According to r2SCAN, the (10-1) surface of Ni2VSn (C2/m) (ending in VSn over 2 Ni) has a vacuum work function of 4.22 eV.
At the r2SCAN level, the (110) surface of ZrPd5 (Cmmm) (ending in Pd over Pd, Pd and Zr) shows a vacuum work function of 4.64 eV.
At the r2SCAN level, the (100) facet of Ca3Ge4Ir4 (I-43m) (outermost layer 3 Ca, subsurface 2 Ir) shows a vacuum work function of 2.79 eV.
At the r²SCAN+rVV10 level, the (001) surface of Ba5Cd2Sb4O2 (C2/m) (ending in Ba over O) shows a vacuum work function of 1.89 eV.